orthorhombic Mo13Ti3 [Amm2, orthorhombic], Mo-site Nb (site 6 of 7), 1 in 26 by DFT (PBEsol) => substitution energy E_sub 0.0 eV
tetragonal In4AuRh [P4/mmm, tetragonal], (101) surface, 11.1 Å film by BEEF-vdW (remark: doubtful: it includes the strain energy of another functional's geometry) => surface energy per unit area 0.7 J/m2